At the rMS-RPBEl level, orthorhombic SnSi4C2Ge3 [Imm2] shows a computed VBM–CBM gap of 0.00 eV.